First-principles data

compound; symmetry; functional; remark; result
ordered LiBa0.5Sr0.5Sb; P-3m1; AM05; -; "hole effective mass (harmonic mean over directions) 0.171 m0; Hill-averaged shear modulus G_H 25.41 GPa; Hill-averaged Young's modulus 60.53 GPa; second-order elastic constant C11 75.20 GPa; second-order elastic constant C12 12.91 GPa"
La2InSbTe6; Cm; LDA; doubtful: the gap is so narrow that the bands may be inverted; hole effective mass (harmonic mean over directions) 0.321 m0
NaRbSe; P4/nmm; vdW-DF-cx; doubtful; hole effective mass (harmonic mean over directions) 1.334 m0
Na2BaP2; I4/mmm; SCAN+rVV10; -; hole effective mass (harmonic mean over directions) 0.512 m0
MgGaPO; Pca21; LDA; -; hole effective mass (harmonic mean over directions) 2.665 m0
In2BiSbS2; Cm; rVV10; doubtful; hole effective mass (harmonic mean over directions) 0.405 m0
scandium oxysulfide (Sc2O2S); C2/c; r²SCAN; -; "hole effective mass (harmonic mean over directions) 0.871 m0; Hill-averaged shear modulus G_H 50.87 GPa; Hill-averaged Young's modulus 136.4 GPa; Poisson's ratio (Voigt–Reuss–Hill average) 0.341; longitudinal sound velocity v_l (polycrystalline) 7.573 km s⁻¹"
Sn6S3TeSe2; Cm; HSE06; -; hole effective mass (harmonic mean over directions) 0.134 m0
CaCd2Ga2N4; Cm; LMBJ; -; hole effective mass (harmonic mean over directions) 0.676 m0
CsAcO2; P63/mmc; r²SCAN; doubtful; hole effective mass (harmonic mean over directions) 2.017 m0
Zn6S3SeTe2; P3m1; PBEsol; doubtful: the gap is so narrow that the bands may be inverted; hole effective mass (harmonic mean over directions) 0.222 m0
Na3TaSe4; I-42m; PBEsol; -; "hole effective mass (harmonic mean over directions) 1.711 m0; Hill-averaged shear modulus G_H 3.74 GPa; Hill-averaged Young's modulus 10.56 GPa; second-order elastic constant C11 26.84 GPa; second-order elastic constant C12 17.49 GPa"
ordered K0.5Na0.5InBr2; P2/m; r²SCAN; -; "hole effective mass (harmonic mean over directions) 0.997 m0; highest zone-center phonon frequency of the computed cell 143.3 cm^-1"
LaY3O8; Cm; r²SCAN; -; "hole effective mass (harmonic mean over directions) 1.436 m0; highest zone-center phonon frequency of the computed cell 850.0 cm^-1; excess enthalpy over a mechanical mixture of Amm2 LaO2 and Amm2 YO2 5.928 meV atom⁻¹"
B2NP; Pmn21; r²SCAN; -; hole effective mass (harmonic mean over directions) 0.352 m0
YLiSe2; P-3m1; LDA (VWN); -; hole effective mass (harmonic mean over directions) 0.402 m0
YBiO4; C2/c; r2SCAN+rVV10; -; hole effective mass (harmonic mean over directions) 3.083 m0
ordered PbSnSeS0.5Te0.5; Cm; r2SCAN+rVV10; doubtful: the gap is so narrow that the bands may be inverted; hole effective mass (harmonic mean over directions) 0.084 m0
ordered MgSn0.5Ge0.5AsP; C2; r²SCAN; -; "hole effective mass (harmonic mean over directions) 0.283 m0; highest zone-center phonon frequency of the computed cell 357.6 cm^-1; excess enthalpy over a mechanical mixture of I-4 Mg2SnGeP4 and I-4 Mg2SnGeAs4 3.861 meV atom⁻¹"
CsNa2CuO2; I4/mmm; PBEsol; doubtful; hole effective mass (harmonic mean over directions) 2.582 m0
Mg2CdZnO4; P3m1; r²SCAN; -; hole effective mass (harmonic mean over directions) 1.260 m0
Mg3Zn3S2Te4; P3m1; mBJ; -; hole effective mass (harmonic mean over directions) 0.452 m0
LiNbSO6; R3; TASK; -; hole effective mass (harmonic mean over directions) 3.198 m0
ordered Mg0.25Cd0.25Zn0.5Te; I-4; TASK; -; hole effective mass (harmonic mean over directions) 0.329 m0
Sr2Sc2O5; P4/mmm; PBEsol; doubtful; hole effective mass (harmonic mean over directions) 1.133 m0
Na2TlPO4; Imm2; PBEsol; -; hole effective mass (harmonic mean over directions) 1.059 m0
BeCd2STe2; Cm; LDA; -; hole effective mass (harmonic mean over directions) 0.243 m0
As2SSe2; R-3m; LDA; doubtful: the gap is so narrow that the bands may be inverted; hole effective mass (harmonic mean over directions) 0.221 m0
Li2YScSe2S2; P2/m; r2SCAN+D3(BJ)-ATM; -; "hole effective mass (harmonic mean over directions) 0.590 m0; highest zone-center phonon frequency of the computed cell 340.1 cm^-1"
Pb2ZnO3; Immm; LDA; -; hole effective mass (harmonic mean over directions) 0.261 m0
ordered Ba0.75Ca0.25Te; Cmmm; GLLB-SC; -; hole effective mass (harmonic mean over directions) 0.437 m0
ScYN2; P2/m; r²SCAN; -; "hole effective mass (harmonic mean over directions) 0.389 m0; Hill-averaged shear modulus G_H 139.7 GPa; Hill-averaged Young's modulus 334.8 GPa; Poisson's ratio (Voigt–Reuss–Hill average) 0.198; longitudinal sound velocity v_l (polycrystalline) 8.504 km s⁻¹"